{"formula": "Ta2W5", "sg": "R-3m, no. 166", "xc": "WC", "calculated band gap E_g [eV]": 0.00}
{"formula": "La2AsN", "sg": "P4/mmm, no. 123", "case": "uniaxial strain ∥ [110]: +2.4%", "xc": "r2SCAN", "remark": "doubtful: the gap is so narrow that the bands may be crossed or inverted", "calculated band gap E_g [eV]": 0.03}
{"formula": "Sc4PbAsTe2", "sg": "P2/m", "xc": "r2SCAN+rVV10", "calculated band gap E_g [eV]": 0.00}
{"formula": "ScCuO3", "sg": "Pbcm, no. 57", "case": "fixed YCuO3 cell", "xc": "r2SCAN", "calculated band gap E_g [eV]": 1.04}
{"formula": "PdPt3Se8", "sg": "R-3, no. 148", "case": "+2.4% equibiaxial strain in (0001)", "xc": "r2SCAN+SOC", "calculated band gap E_g [eV]": 0.00}
{"formula": "Al3BN4", "sg": "P-6m2, no. 187", "xc": "LAK", "calculated band gap E_g [eV]": 2.77}
{"formula": "Sc2TiIn", "sg": "P4/mmm, no. 123", "case": "fixed Sc2ZrIn cell", "xc": "HSE06", "calculated band gap E_g [eV]": 0.00}
{"formula": "Cs2RbKCd4P4", "sg": "C2/m, no. 12", "case": "-2% equibiaxial strain in (010)", "xc": "PBEsol", "calculated band gap E_g [eV]": 0.31}
{"formula": "KLaO2", "sg": "P63/mmc, no. 194", "xc": "PBEsol", "calculated band gap E_g [eV]": 3.76}
{"formula": "MgCdZn4O6", "sg": "P3", "case": "-1.5% biaxial strain in the (0001) plane", "xc": "GW (G0W0 from r2SCAN)", "calculated band gap E_g [eV]": 2.51}
{"formula": "HMnOI", "sg": "Pmc21, no. 26", "case": "-3% biaxial strain parallel to (010), zero out-of-plane strain", "xc": "HSE06", "calculated band gap E_g [eV]": 2.24}
{"formula": "C3H3P7S3", "sg": "P-1", "xc": "HSE06+D3(BJ)", "calculated band gap E_g [eV]": 0.20}
{"formula": "Co5Ir", "sg": "P4/mmm, no. 123", "case": "-0.5% equibiaxial strain in (001)", "xc": "OFR2", "calculated band gap E_g [eV]": 0.00}
{"formula": "VCrP", "sg": "P-62m, no. 189", "case": "fixed TiCrP cell", "xc": "HSE06", "calculated band gap E_g [eV]": 0.00}
{"formula": "CaAlCuS3", "sg": "Cmcm, no. 63", "xc": "BEEF-vdW", "calculated band gap E_g [eV]": 1.36}
{"formula": "Cu4Al", "sg": "P213, no. 198", "case": "+3% biaxial strain parallel to (001), zero out-of-plane strain", "xc": "PBEsol", "calculated band gap E_g [eV]": 0.00}
{"formula": "Zr2IrNi3Si4", "sg": "P-4m2, no. 115", "case": "-0.5% equibiaxial strain in (001)", "xc": "MN15-L", "calculated band gap E_g [eV]": 0.00}
{"formula": "ordered MnAl0.5Ga0.5", "sg": "P4/mmm, no. 123", "case": "fixed Mn2CuGa cell", "xc": "PBEsol+DMFT", "calculated band gap E_g [eV]": 0.00}
{"formula": "C18H16Cl2N4O2Te2", "sg": "P-1, no. 2", "xc": "HSE06+D3", "calculated band gap E_g [eV]": 2.34}
{"formula": "CsGeO6Cl", "sg": "P312", "xc": "LC-ωPBE", "calculated band gap E_g [eV]": 9.61}
{"formula": "Pb3MgO", "sg": "Pm-3m, no. 221", "xc": "PBEsol", "calculated band gap E_g [eV]": 0.00}
{"formula": "Hf3TaBi2As2", "sg": "P3m1, no. 156", "xc": "WC", "calculated band gap E_g [eV]": 0.00}
{"formula": "In3NP2", "sg": "P3m1, no. 156", "case": "-0.8% equibiaxial strain in (0001)", "xc": "r2SCAN", "calculated band gap E_g [eV]": 0.00}
{"formula": "GeBi6Te10", "sg": "R-3m, no. 166", "case": "-3.6% equibiaxial strain in (0001)", "xc": "revPBE0", "calculated band gap E_g [eV]": 1.48}
{"formula": "Bi2S3", "sg": "P21/m", "experiment": "Bi2S3 (phase not stated): band gap 1.3 eV (direct, approximate)", "xc": "HSE06", "calculated band gap E_g [eV]": 1.77}
{"formula": "PdPtNi2Si4", "sg": "P1", "case": "P1 order with 67% unlike pairs", "xc": "HSE06", "calculated band gap E_g [eV]": 0.00}
{"formula": "MgTe", "sg": "R3m, no. 160", "experiment": "MgTe (zincblende, F-43m): band gap 3.4 eV (direct, low temperature)", "xc": "HSE06", "calculated band gap E_g [eV]": 3.30}
{"formula": "La3YBiSb3", "sg": "Amm2", "xc": "HSE06", "calculated band gap E_g [eV]": 0.00}
{"formula": "Ga5InN6", "sg": "P2/m", "xc": "HSEsol", "calculated band gap E_g [eV]": 1.14}
{"formula": "C13H16Ru", "sg": "P-1, no. 2", "case": "at p = 6 GPa", "xc": "HSE06+D3(BJ)", "remark": "doubtful: the cell isn't fully relaxed", "calculated band gap E_g [eV]": 4.22}
{"formula": "C18H24N2O4", "sg": "P-1, no. 2", "xc": "LDA", "calculated band gap E_g [eV]": 1.06}
{"formula": "C16Co2F24S8", "sg": "P-1", "xc": "PBEsol+SOC", "calculated band gap E_g [eV]": 0.62}